Simulation summary

formula	space group	case	method	remark	heat of solution of scandium (references: bulk Sc and bulk Ta) [eV]
hexagonal tantalum disilicide	P6_222	scandium atom occupying a tantalum lattice site (Sc_Ta)	PBEsol on r²SCAN geometries	not checked against measurements	0.09